Crystal, System, Method, Remark, Result
gaseous SiHMeCl2, name: dichloro(methyl)silane, G0W0@ωB97X-D3(BJ)//ωB97X-D3(BJ), -, "binding energy of occupied level 7 (counted from the highest, with levels of like energy grouped) 17.7 eV"
gaseous ReO3, name: rhenium trioxide, G0W0@ωB97X-D3(BJ)//ωB97X-D3(BJ), not checked against measurements, "binding energy of occupied level 7 (counted from the highest, with levels of like energy grouped) 15.3 eV; binding energy of occupied level 8 (counted from the highest, with levels of like energy grouped) 16.2 eV; binding energy of occupied level 9 (counted from the highest, with levels of like energy grouped) 29.5 eV; binding energy of occupied level 10 (counted from the highest, with levels of like energy grouped) 30.3 eV"
gaseous RhMeF, name: fluoro(methyl)rhodium, G0W0@ωB97X-D3(BJ)//ωB97X-D3(BJ), not checked against measurements, "binding energy of occupied level 7 (counted from the highest, with levels of like energy grouped) 11.9 eV; binding energy of occupied level 8 (counted from the highest, with levels of like energy grouped) 13.0 eV; binding energy of occupied level 9 (counted from the highest, with levels of like energy grouped) 13.2 eV; binding energy of occupied level 10 (counted from the highest, with levels of like energy grouped) 13.5 eV; binding energy of occupied level 11 (counted from the highest, with levels of like energy grouped) 13.8 eV; binding energy of occupied level 12 (counted from the highest, with levels of like energy grouped) 14.7 eV"
gaseous W(CO)3, name: tricarbonyltungsten, G0W0@ωB97X-D3(BJ)//ωB97X-D3(BJ), not checked against measurements, "binding energy of occupied level 7 (counted from the highest, with levels of like energy grouped) 17.8 eV; binding energy of occupied level 8 (counted from the highest, with levels of like energy grouped) 18.4 eV; binding energy of occupied level 9 (counted from the highest, with levels of like energy grouped) 33.3 eV"